## MnBi2Te4, sheet
vdW-DF-cx results
magnetic moment per atom: 0.71 Bohr magnetons per atom

## Fe2 Mn1 Ni1 in Pmmm
vdW-DF-cx results
magnetic moment per atom: 2.01 Bohr magnetons per atom